{"formula": "BiSi₃", "sg": "Im3̄m, #229", "case": "ε_biax = +2% in the (001) plane", "xc": "r²SCAN", "density [g/cm³]": 5.633, "mean distance to the nearest neighbour [Å]": 2.742, "shortest distance from Bi to its first shell of neighbours [Å]": 2.742, "longest distance from Bi to its first shell of neighbours [Å]": 2.807, "strain normal to the (001) plane [%]": -0.387}
{"formula": "CrAsSe₄", "case": "2D sheet, in-plane εxx = εyy = +3%", "xc": "LDA", "work function [eV]": 5.9}
{"formula": "HfZr₂N₃", "sg": "P3̄m1, #164", "case": "ε_biax = -3% in the (0001) plane", "xc": "WC", "calculated band gap [eV]": 0.0}
{"formula": "SrPd2As2", "sg": "I4/mmm", "case": "+2% biaxial strain in the (001) plane", "xc": "PET-OMat-S (machine-learned potential)", "volume [Å³/atom]": 21}